Simulation summary

Ni$_{3}$AgSn$_{3}$ (Cm), (010)-oriented surface, t$_{film}$ = 8.2 Å; WC; calculated band gap 0.00 eV
Au$_{3}$Sn$_{4}$, (100) slab, slab thickness of about 8 Å, indexed in the ordered cell, Sn atoms nearest the surface replaced with Ge; DFT-r2SCAN; calculated band gap 0.00 eV
ZrHgS$_{2}$ (R$\bar{3}$m), (11$\bar{2}$0)-oriented surface, t$_{film}$ = 3.6 Å; SG4; calculated band gap 1.16 eV
Au$_{4}$Cu$_{2}$Li$_{3}$ (C2/m); DFT-HSE06; calculated band gap 0.00 eV
FeNi5 (P4/mmm), (110) surface, 10.4 Å film; SOGGA; calculated band gap 0.00 eV
RbInSeS (P2/m); DFT-HSE06; calculated band gap 2.25 eV
lanthanum diantimonide (LaSb$_{2}$) (P2$_{1}$/c), (010)-oriented surface, t$_{film}$ = 10.9 Å; HISS; calculated band gap 0.00 eV [experimental value: bulk LaSb2 (Cmce): band gap 0 eV (a metal, no gap)]
RbInSe2 (C2/m); vdW-DF-cx; calculated band gap 1.12 eV